{"compound": "amorphous SiO2 with 4.1 OH/nm²", "system": "band of the C-C stretch of CH3 bonded to C (mixed with the wag of CH2 bonded to C and Si; one mode per cell) at the reacting site after the step O-H* + Si(nPr)Cl3 → O-Si(nPr)Cl2* + HCl, 1.5 nm² surface cell", "method": "rev-vdW-DF2", "remark": "not checked against measurements; one small patch, and a learned potential made the glass; the product may have lower forms", "absolute IR intensity A per cell (E-field perpendicular to the surface) [km/mol]": 0.0}
{"compound": "Si(100)-(2×1), with one OH and one H on each dimer, and every OH on the same side of the row", "system": "band of the bend of OH bonded to Hf and Si (one mode per cell) at the reacting site after the step O-H* + HfCl4 → O-HfCl3* + HCl, 1.2 nm² cell", "method": "r2SCAN+rVV10", "remark": "not checked against measurements; this method's intensities are noisy on Si and Ge, and weak ones by twofold or more; the product may have lower forms", "absolute IR intensity A per cell (E-field perpendicular to the surface) [km/mol]": 74}
{"compound": "β-Si3N4(0001) with 6.0 NH2/nm² and 6.0 NH/nm²", "system": "band of the rock of NH2 bonded to Si (the highest in wavenumber of 3 such; one mode per cell) at the reacting site after the step N-H* + Hf(NMe2)4 → N-Hf(NMe2)3* + HNMe2, 1.5 nm² surface cell", "method": "rev-vdW-DF2", "remark": "not checked against measurements; the product may have lower forms", "absolute IR intensity A per cell (E-field perpendicular to the surface) [km/mol]": 6.5}